First-principles data

We ran r²SCAN with HSE06 band edges on an O substitutional on N (O_N) in cubic platinum pernitride in Pa3̄, no. 205 (in equilibrium with the phases into which the crystal would decompose) and found that its formation energy (E_F = E_g/2) is 1.07 eV.
We ran r²SCAN with HSE06 band edges on Al on Zn's site in wurtsalt ZnZrN2 in P3m1 (in equilibrium with the phases into which the crystal would decompose) and found that its formation energy (E_F = E_g/2) is 0.58 eV.
When a Mg substitutional on Pr (Mg_Pr) in orthorhombic perovskite praseodymium indate (in the growth that favours it most) is calculated with r²SCAN with HSE06 band edges, the formation energy (E_F = E_g/2) is 1.19 eV.
When Se vacancy in Mg3HgSe4 in Pmn21 (site 2a at 0 0.18 0.37, in the growth that favours it most) is calculated with r²SCAN+rVV10 with HSE06 band edges (remark: further charges may be stable), the formation energy (E_F = E_g/2) is 2.25 eV.
When a Ba-on-Mg antisite (Ba_Mg) in tetragonal BaMgAsF in P4/nmm, no. 129 (in the growth that favours it most) is calculated with r²SCAN with HSE06 band edges, the formation energy (E_F = E_g/2) is 2.65 eV.
We ran r²SCAN+rVV10 with HSE06 band edges on a Mg substitutional on Al (Mg_Al) in orthorhombic CuHg₂AlTe₄ in Pmn2₁, no. 31 (in the growth that favours it most) and found that its formation energy (E_F = E_g/2) is 0.15 eV.
We ran r²SCAN+rVV10 with HSE06 band edges on Tm on Sn's site in ZrSnS3 in Pnma (in the growth that favours it most) (remark: further charges may be stable) and found that its formation energy (E_F = E_g/2) is 0.77 eV.
We ran r²SCAN with HSE06 band edges on a S interstitial (Sᵢ) in alpha-yttrium sulfide fluoride (in the growth that favours it most) (remark: further charges may be stable) and found that its formation energy (E_F = E_g/2) is 3.78 eV.
When a S substitutional on O (S_O) in monoclinic HZO in P2₁, no. 4 (site 2a at 0.43 0.14 0.37, in the growth that favours it most) is calculated with r²SCAN with HSE06 band edges (remark: further charges may be stable), the formation energy (E_F = E_g/2) is 2.25 eV.
When N on O's site in Ca3WO6 in R-3 (site 18f at 0.03 0.18 0.9, in the growth that favours it most) is calculated with r²SCAN with HSE06 band edges, the formation energy (E_F = E_g/2) is 2.11 eV.
When an interstitial H atom (Hᵢ) in hexagonal boron nitride (in the growth that favours it most) is calculated with r²SCAN+rVV10 with HSE06 band edges (remark: The perfect crystal gains by a distortion that a defect or a carrier set off in another calculation, so it is probably unstable at 0 K, and these numbers are for the undistorted form), the formation energy (E_F = E_g/2) is 2.22 eV.
We ran r²SCAN with HSE06 band edges on O vacancy in AgBi3O2(PO4)2 in P1 (site 1a at 0.82 0.35 0.01, in equilibrium with the phases into which the crystal would decompose) (remark: further charges may be stable) and found that its formation energy (E_F = E_g/2) is 2.82 eV.